Computed values

Crystal, System, Method, Remark, Result
pristine NiAl (110) facet, "surface Al atom (bonded to 6 Ni and 4 Al, and to O of the adsorbate; level with the adsorbate-free surface's top heavy atom; one of 2 alike) beside intact adsorbed acetone, at a coverage of 1.08/nm²", r2SCAN ΔSCF on r2SCAN+rVV10 geometries, "its lab check passed, but had no case like this; its calibration, in a metal, may not carry over", "Al 2p3/2 binding energy (referenced to the Fermi level, calibrated to one measured line) 72.86 eV"
amorphous Al2O3 bearing 7.2 fluorine atoms per square nanometer, "surface Al atom (bonded to F and 3 O, and to 2 F of the adsorbate; 3.4 Å below the adsorbate-free surface's top heavy atom) beside intact adsorbed WF6, at a coverage of 0.90/nm²", HSE06 ΔSCF on r2SCAN+rVV10 geometries, "its lab check passed, but had no case like this; one small patch, and a learned potential made the glass; the surface is metastable, as it has a lower form; its calibration, in a metal, may not carry over; a bond of the surface opens", "Al 2p3/2 core ionization energy (relative to the vacuum level of the surface with no adsorbate, calibrated using one experimental peak) 81.54 eV"
pristine AlN (10-10) facet, surface Al atom (bonded to 4 N; 0.8 Å below the surface's top heavy atom; one of 6 alike), HSE06 ΔSCF on r2SCAN+rVV10 geometries, "its lab check passed, but had no case like this; its calibration, in a metal, may not carry over", "Al 2p3/2 binding energy (referenced to the vacuum level, calibrated to one measured line) 77.02 eV"
"CoSi2(111) without adsorbates, its outer trilayer consisting of one Co plane between two Si planes", "Al atom (in C3H10AlN; bonded to H and N, and to Co and Si of the surface) of reacted AlH3(NMe3) (split into C3H11AlN (on Co and Si) and H (on Co)), at a coverage of 0.91/nm²", PBEsol ΔSCF on r2SCAN+rVV10 geometries, "its lab check passed, but had no case like this; its calibration, in a metal, may not carry over; other products may be lower", "Al 2p3/2 binding energy (referenced to the Fermi level, calibrated to one measured line) 73.26 eV"
pristine RuAl (110) facet, "surface Al atom (bonded to 6 Ru and Al, and to N and Si of the adsorbate; 0.2 Å above the adsorbate-free surface's top heavy atom) beside reacted SiH3(NEt2) (split into C4H11NSi (on Al and Ru) and 2 × H (on Ru)), at a coverage of 1.00/nm²", RPBE ΔSCF on r2SCAN+rVV10 geometries, "its lab check passed, but had no case like this; its calibration, in a metal, may not carry over; other products may be lower", "Al 2p3/2 binding energy (referenced to the Fermi level, calibrated to one measured line) 72.34 eV"
"bare, unpassivated amorphous InGaZnO4", "Al atom (in C4H10Al; bonded to 2 C, and to 2 O of the surface) of reacted AlEt3 (split into C4H10Al (on O) and C2H5 (on Ga)), at a coverage of 0.86/nm²", HSE06 ΔSCF on r2SCAN+rVV10 geometries, "its lab check passed, but had no case like this; one small patch, and a learned potential made the glass; its calibration, in a metal, may not carry over; other products may be lower", "Al 2p3/2 core ionization energy (relative to the vacuum level of the surface with no adsorbate, calibrated using one experimental peak) 78.12 eV"
gaseous trihydrido(trimethylamine)aluminium (AlH3(NMe3)), "Al atom (bonded to 3 H and N), isolated-molecule calculation", HSE06 ΔSCF on r2SCAN+rVV10 geometries, "its lab check passed, but lacked some of these elements; its calibration, in a metal, may not carry over", "Al 2p3/2 binding energy (referenced to the vacuum level, calibrated to one measured line) 78.42 eV"
bare MgO(100), "Al atom (bonded to 3 C, and to O of the surface) of intact adsorbed AlMe3, coverage 0.71 per nm²", HSE06 ΔSCF on r2SCAN+rVV10 geometries, "its lab check passed, but had no case like this; its calibration, in a metal, may not carry over", "Al 2p3/2 core ionization energy (relative to the vacuum level of the surface with no adsorbate, calibrated using one experimental peak) 76.75 eV"
amorphous SiO2 bearing 4.1 OH groups per square nanometer, "Al atom (bonded to 3 C, and to O of the surface) of intact adsorbed AlMe3, at a coverage of 0.69/nm²", r2SCAN ΔSCF on r2SCAN+rVV10 geometries, "its lab check passed, but had no case like this; one small patch, and a learned potential made the glass; the surface is metastable, as it has a lower form; its calibration, in a metal, may not carry over; at best metastable, as a reacted form is lower", "Al 2p3/2 core ionization energy (relative to the vacuum level of the surface with no adsorbate, calibrated using one experimental peak) 77.70 eV"
β-Si3N4 (0001) with surface densities of 6.0 nm⁻² for NH2 and 6.0 nm⁻² for NH, "Al atom (in CH3AlCl; bonded to C and Cl, and to 3 N of the surface) of the adsorbed product of the step N-H* + AlMe2Cl → N-AlMeCl* + CH4, at a coverage of 0.67/nm²", HSE06 ΔSCF on r2SCAN+rVV10 geometries, "its lab check passed, but had no case like this; its calibration, in a metal, may not carry over; the product may have lower forms", "Al 2p3/2 core ionization energy (relative to the vacuum level of the surface with no adsorbate, calibrated using one experimental peak) 77.52 eV"
fluorine-passivated Si(100)-2×1 surface with a single F on every dimer atom, "Al atom (in CH3AlCl; bonded to C and Cl, and to 2 F of the surface) of reacted AlMe2Cl (split into CH3AlClF (with F from the slab, on F) and CH3 (on Si)), at a coverage of 0.85/nm²", HSE06 ΔSCF on r2SCAN+rVV10 geometries, "its lab check passed, but had no case like this; its calibration, in a metal, may not carry over; other products may be lower", "Al 2p3/2 core ionization energy (relative to the vacuum level of the surface with no adsorbate, calibrated using one experimental peak) 80.86 eV"
clean NiSi(010) surface (indexed in Pnma with b as the shortest axis), "Al atom (in AlCl2; bonded to 2 Cl, and to 2 Si of the surface) of reacted AlMeCl2 (split into AlCl2 (on Ni and Si) and CH3 (on Si)), at a coverage of 0.89/nm²", r2SCAN ΔSCF on r2SCAN+rVV10 geometries, "its lab check passed, but had no case like this; the thin slab distorts; the surface is metastable, as it has a lower form; its calibration, in a metal, may not carry over; other products may be lower", "Al 2p3/2 binding energy (referenced to the Fermi level, calibrated to one measured line) 73.07 eV"